Calculated properties

- diamond cubic Si, Au–H complex ($\mathrm{Au_{Si}}$–$\mathrm{H_{i}}$), spin state with total moment 2 μB for defect charge 0 and 1 μB for defect charge -1: r2SCAN (remark: the spin is unsure; other motions may carry the capture; one vibration describes it poorly; such barriers missed their lab check, and real ones can be far lower) Marcus capture barrier (hole capture at charge -1) 0.18 eV
- monoclinic HfO2 in P21/c, interstitial Co, net spin 2 μB at charge +1 and 1 μB at charge 0, in a metastable form at charge +1: HSE06 (remark: the host also self-traps holes; such barriers missed their lab check, and real ones can be far lower) Marcus capture barrier (hole capture at charge 0) 1.86 eV
- beta-Si$_{3}$N$_{4}$, Ge-on-N substitution, N site type: 3 × Si at mean 1.73 Å, spin polarization 0 μB at q = +1 and 1 μB at q = 0: HSE06 (remark: one charge is never the lowest (negative U); such barriers missed their lab check, and real ones can be far lower) Marcus capture barrier (electron capture at charge +1) 0.26 eV
- hexagonal La$_{2}$O$_{3}$, Zn-on-La substitution, spin state with total moment 1 μB for defect charge -2 and 0 μB for defect charge -3: HISS (remark: one charge is never the lowest (negative U); the host also self-traps holes; such barriers missed their lab check, and real ones can be far lower) Marcus capture barrier (hole capture at charge -3) 1.92 eV
- alpha-quartz SiO$_{2}$, B–vacancy complex ($\mathrm{B_{Si}}$–$\mathrm{V_{O}}$), M$_{tot}$ = 0 μ_B at q = +1, M$_{tot}$ = 1 μ_B at q = 0, metastable state at q = +1: HISS (remark: the carrier changes its orbital on the way; such barriers missed their lab check, and real ones can be far lower) Marcus capture barrier (electron capture at charge +1) 0.33 eV, classical capture barrier from the configuration-coordinate curves (hole capture at charge 0) 0.75 eV, Marcus capture barrier (hole capture at charge 0) 0.25 eV
- hexagonal GaN, B–vacancy complex ($\mathrm{B_{Ga}}$–$\mathrm{V_{Ga}}$), M$_{tot}$ = 3 μ_B at q = 0, M$_{tot}$ = 2 μ_B at q = -1, metastable state at q = -1: HSE06 (remark: the spin is unsure; other motions may carry the capture; the carrier moves to other atoms on the way, and a lower barrier may exist; such barriers missed their lab check, and real ones can be far lower) Marcus capture barrier (electron capture at charge 0) 0.84 eV
- bixbyite In$_{2}$O$_{3}$ in Ia$\bar{3}$, cubic, S-on-O substitution, spin state with total moment 0 μB for defect charge +6 and 1 μB for defect charge +5: r2SCAN (remark: it has rearranged away from the named sites; the same atoms are lower as another defect; one charge is never the lowest (negative U); an unsure charge correction; one vibration describes it poorly; from an extrapolated curve; such barriers missed their lab check, and real ones can be far lower) Marcus capture barrier (electron capture at charge +6) 0.15 eV
- rutile TiO$_{2}$ in P4$_{2}$/mnm, tetragonal, Ag-on-Ti substitution, M$_{tot}$ = 1 μ_B at q = 0, M$_{tot}$ = 0 μ_B at q = -1, metastable state at q = 0: DD-r2SCAN (remark: the spin is unsure; depends on the cell's size; the host also self-traps holes; such barriers missed their lab check, and real ones can be far lower) Marcus capture barrier (hole capture at charge -1) 0.00 eV
- monoclinic ZrO2 in P21/c, Hg on Zr's site, net spin 1 μB at charge -3 and 0 μB at charge -4: DD-r2SCAN (remark: one charge is never the lowest (negative U); it has rearranged away from the named sites; the host also self-traps holes; such barriers missed their lab check, and real ones can be far lower) Marcus capture barrier (hole capture at charge -4) 1.22 eV
- beta-Ga$_{2}$O$_{3}$ in C2/m, monoclinic, As-on-O substitution, on O bonded to 3 Ga at 1.87 Å on average, magnetization 0 μB per cell at charge +1 and 1 μB per cell at charge 0, not the lowest-energy form at charge 0: HISS (remark: one charge is never the lowest (negative U); the host also self-traps holes; from an extrapolated curve; such barriers missed their lab check, and real ones can be far lower) Marcus capture barrier (hole capture at charge 0) 0.75 eV
- alpha-Al$_{2}$O$_{3}$ in R$\bar{3}$c, rhombohedral, O self-interstitial, spin state with total moment 2 μB for defect charge +2 and 1 μB for defect charge +1: HSE06 (remark: the same atoms are lower as another defect; the spin is unsure; from an extrapolated curve; such barriers missed their lab check, and real ones can be far lower) Marcus capture barrier (hole capture at charge +1) 0.28 eV
- Ga1 In1 O4 Zn1 in P2/m, monoclinic, N–vacancy complex ($\mathrm{N_{O}}$–$\mathrm{V_{O}}$), no cation disorder, O site with first shell of 2 Ga + 2 Zn at mean distance 1.99 Å and O site with first shell of 2 Ga + 2 Zn at mean distance 1.99 Å, net spin moment 1 μB in charge state +2 and 0 μB in charge state +1, charge state +2 being a metastable configuration: r2SCAN (remark: the pair isn't bound at some charges; one charge would lose its carrier to a band; from an extrapolated curve; such barriers missed their lab check, and real ones can be far lower) Marcus capture barrier (electron capture at charge +2) 0.70 eV, Marcus capture barrier (hole capture at charge +1) 0.24 eV
- 4H-SiC in P6$_{3}$mc, hexagonal, silicon divacancy ($\mathrm{V_{Si}}$–$\mathrm{V_{Si}}$), on two quasi-cubic Si lattice sites, total spin moment 2 μB in the 0 charge state and 3 μB in the -1 charge state: HISS (remark: the same atoms are lower as another defect; the spin is unsure; may be a broken-symmetry spin state; such barriers missed their lab check, and real ones can be far lower) Marcus capture barrier (hole capture at charge -1) 1.23 eV
- CuAu-I ordered InGaAs$_{2}$, Pt-on-Ga substitution, spin state with total moment 0 μB for defect charge +1 and 1 μB for defect charge 0: HISS (remark: the spin is unsure; such barriers missed their lab check, and real ones can be far lower) Marcus capture barrier (electron capture at charge +1) 1.21 eV, classical capture barrier from the configuration-coordinate curves (hole capture at charge 0) 0.02 eV, Marcus capture barrier (hole capture at charge 0) 0.01 eV